Simulation summary

## BaAgPdF6 [P1]
r²SCAN results
hole eff. mass (2° from a): 15 m₀

## Tb(OH)2Cl [P2_1/m]
r²SCAN results
hole eff. mass (5° from a): 0.83 m₀
effective hole mass parallel to b: 3.4 m₀
valence-band hole effective mass at an angle of 5° to the reciprocal axis c*: 3.9 m₀

## LiNbO3 [P4mm]
r²SCAN results
basal-plane hole effective mass: 2.7 m₀
c-axis hole effective mass: 1.0 m₀

## RbScIn2Cl6 [R-3]
r²SCAN+rVV10 results
basal-plane hole effective mass: 3.4 m₀
c-axis hole effective mass: 4.5 m₀

## KSeO2Cl [P2_1/m]
r²SCAN results
hole eff. mass (2° from a): 0.36 m₀
valence-band hole effective mass at an angle of 2° to the reciprocal axis c*: 9.8 m₀
effective hole mass parallel to b: 15 m₀

## Cu2ZrSe3 [C2/m]
r²SCAN results
effective hole mass parallel to b: 0.30 m₀
valence-band hole effective mass at an angle of 22° to the reciprocal axis c*: 1.7 m₀
m*_h (4° off [10−1]): 2.2 m₀

## CuPd2O5 [C2/c]
r²SCAN results
effective hole mass parallel to b: 1.8 m₀
valence-band hole effective mass at an angle of 3° to c: 2.5 m₀
hole effective mass at 3° from the normal to the bc plane: 20 m₀

## Sn2SiSe4 [P2_1/m]
r²SCAN+rVV10 results
valence-band hole effective mass at an angle of 18° to the reciprocal axis c*: 0.30 m₀
hole eff. mass (18° from a): 0.39 m₀
effective hole mass parallel to b: 1.4 m₀

## K2Ba3Cu2Sb2S10 [C2/m]
r²SCAN+rVV10 results
effective hole mass parallel to b: 1.4 m₀
m*_h (10° off [10−1]): 3.6 m₀
m*_h (22° off [101]): 8.2 m₀

## Ba3(BO3)2 [Pnnm]
r²SCAN results
c-axis hole effective mass: 1.6 m₀
effective hole mass parallel to a: 3.3 m₀
effective hole mass parallel to b: 5.2 m₀

## Ba2IrO4 [P2_1/c]
r²SCAN results
hole eff. mass (12° from a): 39 m₀

## CsNaNiH6 [P312]
r²SCAN results
basal-plane hole effective mass: 28 m₀
c-axis hole effective mass: 27 m₀

## LiTl3V2Cl9 [C2/m]
r²SCAN+U results
effective hole mass parallel to a: 13 m₀
effective hole mass parallel to b: 46 m₀

## C16H28N2O5 [P1]
r²SCAN+rVV10 results
effective hole mass parallel to b: 24 m₀

## CsPrS2 [R-3m]
r²SCAN+rVV10 results
basal-plane hole effective mass: 0.78 m₀
c-axis hole effective mass: 3.7 m₀

## C6H18Cl2O6P2Pd [Cc]
r²SCAN+rVV10 results
m*_h (12° off [101]): 38 m₀